DFT results

r2SCAN run on Y4Be4Al3Si (space group P-6m2) finished: volume = 18.9 Å³ per atom
r2SCAN+U run on Ba4Sr4PbFe4Hf2O16Br6 (space group P2/m, monoclinic) finished: largest atomic moment = 3.82 μB, magnetisation = 0.00 T, lead of parallel spins over the best other order = -166 meV per magnetic atom
r2SCAN run on HgGeF6 (space group P4_2/m, tetragonal) finished: density = 6.62 g/cm³, energy above competing phases = 36 meV/atom, cohesive energy = 3.44 eV/atom
HSE06 run on LiGaSi2SeS (space group P-3m1, trigonal) finished: calculated band gap = 1.55 eV
r2SCAN run on NaTaS2 (space group P-6m2, hexagonal) finished: density = 6.26 g/cm³, energy above competing phases = 14 meV/atom, cohesive energy = 5.09 eV/atom
r2SCAN run on Zn3BeAl8O16 (space group P6_3mc, hexagonal) finished: volume = 9.1 Å³ per atom
a calculation of effective masses (r2SCAN on HSE06's structure, without spin-orbit coupling) run on beta-LiGaO2 finished: distance from the electrons' edge to the other spin's = 0.00 eV, electrons' distance to the next band at their edge = 3.43 eV, holes' least distance to the next band, among the states near their edge = 0.01 eV, hole mass in the lightest direction = 0.95 mₑ, hole mass in the heaviest direction = 4.30 mₑ, distance from the holes' edge to the other spin's = 0.00 eV
HSE06 run on Lu6TcO12 (space group R-3, rhombohedral) finished: calculated least direct gap = 1.55 eV
r2SCAN+rVV10 run on Mg4(NO3)(OH)5F2 (space group P1) finished: net moment = 0.00 μB per atom
r2SCAN run on KZn4ScO6 (space group R-3m) finished: shear modulus = 54 GPa, Young's modulus = 143 GPa
r2SCAN run on CsAlSn4Ge (space group I-4m2, tetragonal), (112) surface finished: surface energy = 0.44 J/m²
a constant relaxation time in r2SCAN with spin-orbit coupling run on ordered Hg0.5Cd0.5Te (space group R3m, rhombohedral), temperature: 300 finished: Seebeck coefficient without doping at 300 K = -71 μV/K
r2SCAN+rVV10 run on Ba2SiP4 (space group I-42d, tetragonal) finished: net moment = 0.00 μB per atom
HSE06 with spin-orbit coupling where it matters, averaged at 300 K, over all directions run on α-PbO (space group P4/nmm, tetragonal) finished: mean hole mass in HSE06 = 1.68 mₑ
r2SCAN run on Li2Cu5Zn5 (space group P3m1, trigonal) finished: energy of formation = -0.13 eV per atom
r2SCAN+rVV10 run on CdI2-type TiCl2 (space group P-3m1, trigonal) finished: energy of formation = -1.86 eV per atom [lab value: formation enthalpy -123.2 kcal/mol (CdI2 type, 298 K)]
r2SCAN run on B3O2F5 (space group P21) (remark: without LO-TO splitting) finished: top optical phonon = 1456 cm⁻¹
r2SCAN run on Ga6N5 (space group P3m1, trigonal) finished: net moment = 0.00 μB per atom
r2SCAN run on BaPbHf2(BO3)4 (space group R-3c, rhombohedral) finished: bulk modulus = 108 GPa
r2SCAN+rVV10 run on CsAgTe (space group R3m) finished: energy of formation = -0.69 eV per atom
r2SCAN+U run on Co2AuO4H (space group R-3m) finished: volume = 9.3 Å³ per atom
r2SCAN run on InGaTeSe4 (space group Cc, monoclinic) finished: energy of formation = -0.44 eV per atom
r2SCAN run on Al7O3(PO4)5 (space group P1, triclinic) finished: electronic permittivity = 2.26, lowest optical vibration at Γ = 31 cm⁻¹, highest vibration at Γ, with the longitudinal shift = 1281 cm⁻¹
DD-r2SCANH with spin-orbit coupling run on YZrO3 (space group C2) finished: calculated band gap = 1.48 eV